First-principles data

According to DFT-r2SCAN, silicon nitride (P63/m, hexagonal) (β-Si3N4 type, strained along the (10-10) normal, no transverse cell relaxation) has an interatomic distance of the most elongated Si-N neighbor pair at 22.5% strain in tension of 3.133 Å and an interatomic distance of the most elongated Si-N neighbor pair at 24% strain in tension of 3.355 Å.